DFT results

formula  symmetry  system  method  remark  result
zinc-blende AlP  F$\bar{4}$3m  Li$_\text{Al}$, each chemical potential set to the energy per atom of the pure element  HSE06  not checked against measurements  formation energy for E$_F$ in the middle of the band gap 2.52 eV; ground-state defect charge for E$_F$ − E$_V$ = E$_g$/2 -2 e; defect formation energy ΔH$_D$,q (q = +1, E$_F$ = E$_V$) 3.21 eV; defect formation energy ΔH$_D$,q (q = 0, E$_F$ = E$_V$) 3.23 eV; defect formation energy ΔH$_D$,q (q = -1, E$_F$ = E$_V$) 3.90 eV; defect formation energy ΔH$_D$,q (q = -2, E$_F$ = E$_V$) 4.80 eV
ordered Mg$_{0.5}$Zn$_{0.5}$Se  P$\bar{4}$m2  Ru$_\text{Mg}$, ordered alloy, chemical potentials referenced to the elemental phases  rev-vdW-DF2 with HSE06 band edges  not checked against measurements  formation energy for E$_F$ in the middle of the band gap 4.69 eV; ground-state defect charge for E$_F$ − E$_V$ = E$_g$/2 1 e
ordered Mg$_{0.75}$Cd$_{0.25}$Te  P$\bar{4}$3m  Bi$_\text{Mg}$, ordered alloy, at the chemical-potential limit that minimizes the defect formation energy, μ_Bi = 0 eV and μ_Mg = -1.61 eV referenced to the elements  r2SCAN+rVV10 with HSE06 band edges  not checked against measurements  formation energy for E$_F$ in the middle of the band gap 1.02 eV
ordered GeSe$_{0.25}$S$_{0.75}$  P$\bar{1}$  Ru$_\text{i}$, ordered alloy, chemical potentials referenced to the elemental phases  HSE06  a lower state may be missing; a hybrid suits this metal reservoir poorly; not checked against measurements  formation energy for E$_F$ in the middle of the band gap 0.85 eV; ground-state defect charge for E$_F$ − E$_V$ = E$_g$/2 1 e; defect formation energy ΔH$_D$,q (q = +2, E$_F$ = E$_V$) -0.67 eV; defect formation energy ΔH$_D$,q (q = +1, E$_F$ = E$_V$) 0.03 eV; defect formation energy ΔH$_D$,q (q = 0, E$_F$ = E$_V$) 0.89 eV; defect formation energy ΔH$_D$,q (q = -1, E$_F$ = E$_V$) 1.82 eV
ordered Ga$_{0.25}$Al$_{0.75}$P  P$\bar{4}$3m  Rh$_\text{Al}$, ordered alloy, chemical potentials referenced to the elemental phases  HSE06  a hybrid suits this metal reservoir poorly; not checked against measurements  formation energy for E$_F$ in the middle of the band gap 2.23 eV; ground-state defect charge for E$_F$ − E$_V$ = E$_g$/2 0.00 e; defect formation energy ΔH$_D$,q (q = +2, E$_F$ = E$_V$) 1.26 eV; defect formation energy ΔH$_D$,q (q = +1, E$_F$ = E$_V$) 1.43 eV; defect formation energy ΔH$_D$,q (q = 0, E$_F$ = E$_V$) 2.23 eV; defect formation energy ΔH$_D$,q (q = -1, E$_F$ = E$_V$) 3.46 eV
ordered Hf$_{0.5}$Zr$_{0.5}$O$_2$  Cmmm  Ca$_\text{Zr}$, each chemical potential set to the energy per atom of the pure element  HSE06  a hybrid suits this metal reservoir poorly; not checked against measurements  formation energy for E$_F$ in the middle of the band gap 3.43 eV; ground-state defect charge for E$_F$ − E$_V$ = E$_g$/2 -2 e; defect formation energy ΔH$_D$,q (q = +1, E$_F$ = E$_V$) 6.78 eV; defect formation energy ΔH$_D$,q (q = -2, E$_F$ = E$_V$) 8.79 eV
ordered ZnSe$_{0.25}$S$_{0.75}$  P$\bar{4}$3m  As$_\text{S}$, ordered alloy, chemical potentials referenced to the elemental phases  rev-vdW-DF2 with HSE06 band edges  not checked against measurements  formation energy for E$_F$ in the middle of the band gap 2.14 eV; ground-state defect charge for E$_F$ − E$_V$ = E$_g$/2 -1 e
hexagonal La2O3  P-3m1  Li on La's site, with the pure elements as reservoirs  HSE06  a hybrid suits this metal reservoir poorly; not checked against measurements  formation energy for E$_F$ in the middle of the band gap 5.07 eV; ground-state defect charge for E$_F$ − E$_V$ = E$_g$/2 -2 e; defect formation energy ΔH$_D$,q (q = 0, E$_F$ = E$_V$) 7.33 eV; defect formation energy ΔH$_D$,q (q = -2, E$_F$ = E$_V$) 10.30 eV
wurtzite BeO  P6$_3$mc  Re$_\text{Be}$, each chemical potential set to the energy per atom of the pure element  HSE06  a hybrid suits this metal reservoir poorly; not checked against measurements  formation energy for E$_F$ in the middle of the band gap 10.90 eV; ground-state defect charge for E$_F$ − E$_V$ = E$_g$/2 1 e; defect formation energy ΔH$_D$,q (q = +4, E$_F$ = E$_V$) 0.47 eV; defect formation energy ΔH$_D$,q (q = +3, E$_F$ = E$_V$) 0.71 eV; defect formation energy ΔH$_D$,q (q = +2, E$_F$ = E$_V$) 2.79 eV; defect formation energy ΔH$_D$,q (q = +1, E$_F$ = E$_V$) 6.12 eV
luzonite Ga3AlAs4  P-43m  W on Ga's site, an ordered alloy, with the pure elements as reservoirs  rev-vdW-DF2 with HSE06 band edges  not checked against measurements  formation energy for E$_F$ in the middle of the band gap 3.66 eV; ground-state defect charge for E$_F$ − E$_V$ = E$_g$/2 1 e